Calculated properties

Within r2SCAN, Sc4Rh2ZnGa in R-3m, no. 166 is found to have a mean Sc Bader volume of 11.0 Å³, a mean Rh Bader volume of 26.9 Å³, a mean Zn Bader volume of 20.2 Å³ and a mean Ga Bader volume of 22.4 Å³. NbCoRuAl in F-43m was studied in r2SCAN, where its magnetic moment equals 0.0 μB per atom.